{"formula": "Al4AsSb3", "sg": "I-42m", "case": "-2.4% biaxial strain in the (001) plane", "xc": "SCAN", "V/N [Å³ per atom]": 26.9}